First-principles data

Crystal, Symmetry, System, Method, Remark, Result
tetragonal Ta4CoNi, I422, -, revPBE, -, mean density of states in a window of roughly ±0.4 eV centred on EF 0.914 states/eV per atom
trigonal Rb5CuSe3, P31m, "Sb_Se defect, 1 in every 9 substituted", PBE+D3(BJ), -, M_tot per cell 1 Bohr magnetons; largest atomic spin magnetic moment 0.481 Bohr magnetons
hexagonal ordered Ta0.5Nb0.5C(11-20) surface, P-6m2, thickness t = 3.7 Å, DFT (r2SCAN), -, mean density of states in a window of roughly ±0.2 eV centred on EF 0.260 states/eV per atom
monoclinic ordered PtGe0.5Si0.5(010) surface, P21/m, thickness t = 3.7 Å, BLYP, doubtful: it includes the strain energy of another functional's geometry, surface energy 0.45 J/m²
strontium sulphide (SrS), -, "(110)-oriented film, roughly 8 Å in thickness, outermost Sr sites occupied by Ca", DFT (PBEsol), -, calculated bandgap 2.23 eV
orthorhombic ScVGe2, Pmn21, -, PET-OMat-S (machine-learned potential), -, frequency of the lowest Γ-point optical mode (negative values denote imaginary frequencies) 107.5 1/cm
rhombohedral ordered PbS0.5Se0.5(11-20) surface, R-3m, thickness t = 8.6 Å, HSE06@PBE, -, EA 3.28 eV
monoclinic gallium sesquisulfide(010) surface, -, thickness t = 6.4 Å, HSE06@PBE, -, EA 3.67 eV
monoclinic ordered InP0.6As0.4, Cm, "Vac_As[0] defect (site 2 of 2), calculated in a cell of 30 atoms", DFT (PBEsol), -, average displacement of first-nearest-neighbor atoms away from the defect site -0.308 Å; maximum host-atom displacement Δr_max 0.437 Å
orthorhombic ordered PbS0.75Se0.25, Pmmm, "Sb_Se defect, 1 in every 4 substituted", DFT (PBEsol), doubtful, substitution energy E_sub 1.84 eV
orthorhombic KNaTe(001) surface, Pnma, thickness t = 9.4 Å, DFT (PBEsol), doubtful: it includes the strain energy of another functional's geometry, surface energy 0.28 J/m²
CsKH2F4, I422, "Ba substituting for K, 1 in 4", DFT (PBEsol), -, substitution energy E_sub 0.64 eV
AlTaTe4, P2/m, "sheet, 1 layer", DFT (LDA), "doubtful: the k-mesh, or the interpolation on it, may be too coarse", mean density of states in a window of roughly ±0.2 eV centred on EF 0.279 states/eV per atom
orthorhombic AgInSeS, I212121, -, DFT (PBE), -, D_calc 5.135 g/cc; average nearest-neighbor distance ⟨dNN⟩ 2.561 Å; lattice parameter a 5.991 Å; lattice constant b 6.105 Å; c 11.80 Å; average bond length from Se to its 4 closest atoms 2.658 Å
orthorhombic InGaAlSb3, Imm2, "Ge_Sb defect (next to 2 Ga and 2 In), 6.67% Ge doping", DFT (PBEsol), -, calculated width of the largest electronic gap close to EF 0.209 eV; calculated HOMO-LUMO gap 0.000 eV
Mo3VS2Te6, Pmm2, -, DFT (LDA), -, G_Hill 27.26 GPa; polycrystalline Young's modulus (Hill) 68.12 GPa; Voigt-Reuss-Hill Poisson ratio ν_VRH 0.249